First-principles data

4H-SiC (P63mc), P on C's site next to interstitial C, on the hexagonal site of C, net spin 1 μB at charge 0 and 0 μB at charge -1 | DD-r2SCAN (remark: such values missed their lab check) | relaxation energy (charge 0, from the geometry of charge -1) 0.45 eV | Huang Rhys factor (charge 0, from the geometry of charge -1) 7.3 | effective phonon energy (charge 0, along the 0/-1 configuration coordinate) 55 meV | relaxation energy (charge -1, from the geometry of charge 0) 0.40 eV | Huang Rhys factor (charge -1, from the geometry of charge 0) 6.2 | effective phonon energy (charge -1, along the 0/-1 configuration coordinate) 57 meV
amorphous Al2O3 with 7.2 OH per nm², etch step *Al + *OH + HI(g) → *Al-I + H2O(g) (HI turning OH into H2O), 1.11 nm² cell | RPBE//r2SCAN+rVV10 (remark: not checked against measurements; a better way to the gas may need less; a higher saddle may lie on the way; a lower path may exist; one patch of a glass that a learned potential made; other bonds change too; the saddle covers only a later part of the step; the surface is metastable, as it has a lower form) | overall barrier (largest rise from any state to a later one, desorption included) 0.11 eV
amorphous In-Ga oxide (In:Ga = 1:5), interstitial H (charge -1) | DFT (r2SCAN) (remark: not checked against measurements; a learned potential made the glass; with the core hole its sign may differ; some sites include a lasting rearrangement of the glass; most sites probably have a lower form) | scatter (1σ) of the initial-state O 1s binding-energy shift (among 32 sites, each averaged over the O within 4 Å of the defect, relative to the same atoms without it) 0.09 eV
RhSi (Pnma), Cl_i, another low site, Cl takes a site of Si and pushes that atom out, Cl next to 6 Rh and 1 Si, host Si displaced off the lattice sites, 0.48 Å from the nearest ideal Si site | RPBE on rescaled r2SCAN geometries (remark: not checked against measurements) | relative energy (above r2SCAN's most stable site, which has Cl next to 4 Rh and 3 Si, host Si displaced off the lattice sites; without zero-point energy) 0.15 eV
CF2C(O)O* on F-precovered Ir(111), 7.8 F nm⁻², 1.03 nm² cell | rev-vdW-DF2 | shortest bond from adsorbate O to surface Ir 2.06 Å | shortest bond from adsorbate C to surface Ir 2.12 Å | O-C bond length within the adsorbate 1.29 Å | C-C bond length within the adsorbate 1.52 Å | C-F bond length within the adsorbate 1.35 Å
amorphous Ru46W28N26 with one added Zn atom, relaxed from the largest voids, mean over sites | PBEsol on r2SCAN geometries (remark: the same calculation in r2SCAN missed its lab check; a learned potential made the glass; the glass settled further at some sites; single hops understate the barrier to diffusion) | barrier of the easiest single hop 1.42 eV
gas-phase abstraction SiH(N(CH3)2)3 + Br → Si(N(CH3)2)3 + HBr | PBE0-D3(BJ)//ωB97X-D3(BJ) | reaction enthalpy at 298 K 17.1 kJ/mol
diffusion of the pair of substitutional Si and a vacancy on Al sites along the Σ11 (113)[1-10] symmetric tilt grain boundary in L12 Al3Sc | RPBE (remark: not checked against measurements) | segregation energy from the same defect in bulk Al3Sc (negative if bound) -0.12 eV
amorphous In-Zn oxide (In:Zn = 1:3), O atom (of a hydroxyl; neighbours Zn at 1.94 Å (which has 4 O), In at 2.06 Å (6 O); H at 0.999 Å; 1.0 Å from the defect) at interstitial H (charge +1; as a hydroxyl; nearest metals Zn at 2.3 Å, Zn at 2.5 Å, In at 2.6 Å, In at 2.9 Å and Zn at 2.9 Å) | HSE06 ΔSCF on r2SCAN geometries (remark: a learned potential made the glass; includes a lasting rearrangement of the glass; without the cell's charged background, about 0.2 eV higher per unit of positive charge) | core-level O 1s binding-energy shift (relative to its element's mean in the defect-free film) 0.82 eV
amorphous In-Ga-Zn-O (In:Ga:Zn = 5:1:6), In atom (bonded to 5 O; 3.03 Å from the defect) at interstitial H (charge +1; as a hydroxyl; nearest metals In at 2.6 Å, In at 2.6 Å, Zn at 2.7 Å, Zn at 2.7 Å and In at 3.0 Å) | LAK on r2SCAN geometries (remark: such values missed their lab check, which had only other elements; a learned potential made the glass) | quadrupole coupling C_Q of ¹¹⁵In 308 MHz
bixbyite Sc2O3, (N_O + N_O) complex, in its lowest form at each charge | hybrid DFT (HSE06) (remark: not checked against measurements) | transition level above valence band (+3/+2) 1.74 eV | pressure coefficient of the transition level's height above the valence band (+3/+2) -34 meV/GPa | pressure coefficient of the transition level's depth below the conduction band (+3/+2) 42 meV/GPa
extra H atom at an interstitial site near the amorphous HfO2/amorphous In2O3 interface, 4.9 Å into the amorphous In2O3 from interface 1, bonded to 1 O at charge +1, bonded to 1 In at charge -1 | HISS (remark: one site in one model; shallow levels aren't counted) | stable charge across the gap of amorphous In2O3 1 e